anti-ThCr2Si2-type La$_2$BiO$_2$, cerium replacing lanthanum ($\mathrm{Ce_{La}}$), 10% Ce-doped; DFT (LDA); total spin moment m$_s$ of the cell: 0.000 Bohr magnetons; largest single-site spin moment (m$_{max}$): 0.001 Bohr magnetons
hexagonal InGaO3 (space group P63/mmc), Ca substituting for In, 1 in 6; TPSS; total spin moment m$_s$ of the cell: 1 Bohr magnetons; largest single-site spin moment (m$_{max}$): 0.067 Bohr magnetons
shandite Co$_3$Sn$_2$Se$_2$, neutral cobalt vacancy ($\mathrm{V_{Co}}$), periodic cell with 28 atoms; hybrid DFT (HSE06) (remark: doubtful); total spin moment m$_s$ of the cell: 14.98 Bohr magnetons
zinc-blende BeS (space group F$\bar{4}$3m), bismuth replacing beryllium ($\mathrm{Bi_{Be}}$), on 1 of 16 sublattice sites; hybrid DFT (HSE06) (remark: doubtful); total spin moment m$_s$ of the cell: 0.250 Bohr magnetons; largest single-site spin moment (m$_{max}$): 0.073 Bohr magnetons